{"formula": "Pb₆S₅Se", "sg": "C2/m", "case": "(010) face, d_slab = 12.6 Å", "xc": "GGA-PBE", "ionization potential [eV]": 4.31}
{"formula": "Al₂GaInN₄", "sg": "I4̄", "case": "(100) face, d_slab = 9.0 Å", "xc": "r²SCAN", "ionization potential [eV]": 5.04}
{"formula": "AlInSb₂", "sg": "R3m", "case": "(112̄0) face, d_slab = 9.0 Å", "xc": "DFT-LDA", "ionization potential [eV]": 4.94}
{"formula": "Cr₂GeSe₆Si", "case": "nanosheet", "xc": "GGA-PBE", "ionization potential [eV]": 5.65}
{"formula": "Mg₂S₃Se₃SnZn₃", "sg": "P31m", "case": "(101̄0) face, d_slab = 12.1 Å", "xc": "GGA-PBE", "ionization potential [eV]": 5.02}
{"formula": "cadmium(II) selenide", "sg": "P6₃/mmc", "case": "(112̄0) face, d_slab = 8.1 Å", "xc": "GGA-PBEsol", "ionization potential [eV]": 5.93, "measured": "CdSe (wurtzite, P63mc): ionisation energy 6.62 eV (photothreshold)"}
{"formula": "CFO₃RbSr", "sg": "P6̄m2", "case": "(112̄0) face, d_slab = 10.5 Å", "xc": "GGA-PBEsol", "ionization potential [eV]": 5.35}
{"formula": "Bi₂SSb₂SeTe₄", "case": "nanosheet", "xc": "GGA-PBE", "remark": "doubtful", "ionization potential [eV]": 5.50}
{"formula": "cubic Cs3AlF6", "sg": "Fm-3m", "case": "(110) surface, 9.8 Å film", "xc": "r²SCAN+rVV10", "ionization potential [eV]": 7.01}
{"formula": "zinc telluride", "case": "(101̄0) thin film, thickness ~7 Å, Se replacing the outermost Te atoms", "xc": "HSE", "ionization potential [eV]": 6.26}
{"formula": "MgZn3O4", "sg": "Amm2", "case": "(010) surface, 7.9 Å film", "xc": "GGA-PBE", "ionization potential [eV]": 5.85}
{"formula": "Ga₂SSe", "sg": "C2/m", "case": "nanosheet, 1-layer slab", "xc": "HSE06@PBE", "ionization potential [eV]": 6.55}